First-principles data

O₉Pb₃SnZr₂ (P4/mmm), at 3 GPa
functional: HSE06@PBE
theoretical direct band gap: 3.560 eV

AgMgZn₂ (Fm3̄m)
functional: PET-OMat-S (machine-learned potential)
volume: 16.7 Å3/atom